CoSbS [P213], -1.5% axial strain along [001] at fixed cross-section; DFT (LDA); effective mass of electrons: 4.29 m_0
W3MoS5Se3 [Pm], P = 8 GPa; GFN1-xTB (tight binding) (remark: doubtful); effective mass of electrons: 0.67 m_0